We ran r2SCAN+rVV10 on the (01-18) surface of Y3ZrN4 (yttrium zirconium nitride) (R-3m, No. 166) and found that its work function is 1.95 eV. We ran r²SCAN on NaLuTi2O6 (sodium lutetium titanium oxide) (Pmc21, No. 26) and found that its enthalpy of formation is -3.33 eV per atom. When antifluorite GeMg2 (Fm-3m, No. 225) is calculated with r²SCAN, the Debye velocity v_D is 4.38 km/s, the maximum speed of sound in any direction is 6.31 km/s, the lowest elastic wave velocity along any direction is 3.94 km/s, the characteristic acoustic impedance of the polycrystalline material is 19.5 MRayl and the κ_min (Cahill, 300 K) is 0.90 W/m·K. We ran r2SCAN+rVV10, averaged at 300 K on brownmillerite-type Al2Ca2O5 and found that its mean hole effective mass m_h* is 1.35 m_0. We ran r²SCAN on the (100) surface of Zr32C31 (zirconium carbide) (Pm-3m, No. 221) and found that its hydrogen adsorption energy calculated with the r²SCAN functional is -1.34 eV. We ran r2SCAN+U on Ga2VO4 (Imma) and found that its maximum local magnetic moment is 2.15 μB, its magnetization is 0.00 T, its magnitude of the spin polarisation P at the Fermi energy is 0.00 % and its E(lowest non-FM order) − E(FM) is -119 meV per magnetic atom. We ran r2SCAN+rVV10 on the (010) surface of Ag2HgSnTe3S (Cm) and found that its surface energy per unit area is 0.42 J m⁻². When the (011) surface of intermetallic CaYMg6 (Amm2, No. 38) is calculated with r²SCAN, the adsorption energy of intact H2 (r²SCAN) is -0.19 eV. We ran r²SCAN on the (110) surface of Ba2PdGe3 (barium palladium germanide) (Fmmm, No. 69) and found that its work function is 3.03 eV. We ran r²SCAN on fcc Al and found that its enthalpy of formation is 0.00 eV per atom. We ran HSE06 on ordered GeTe0.5S0.5 (Pmc21, No. 26) and found that its calculated lowest direct bandgap is 1.19 eV. We ran r²SCAN on the (021) surface of intermetallic Li4PdSn (Cmcm, No. 63) and found that its work function is 2.91 eV.